Simulation summary

According to PBE, InGaScAlO6 in Cm, No. 8 (+0.75% biaxial strain parallel to (001)) has a cell parameter a of 13.09 Å, a unit cell dimension b of 3.224 Å, a lattice constant c of 5.983 Å, a density ρ of 4.741 g cm⁻³, an average nearest-neighbor distance of 1.885 Å and a shortest Sc–X distance (X in the first shell) of 2.048 Å. At the HSE06 level, a 2D sheet of RuFeBr6 (in-plane εxx = εyy = +0.8%) (remark: doubtful) shows a net magnetization of 0.50 μB per atom. At the MACE-MPA-0 (machine-learned potential) level, NaTl-type LiCd in Fd-3m, No. 227 (remark: without LO-TO splitting) shows a highest Γ-point phonon frequency of 314 cm⁻¹. According to r2SCAN, Ru5Rh in Pmm2, No. 25 has an average DOS within approximately ±0.4 eV of the Fermi level of 0.847 states/eV per atom.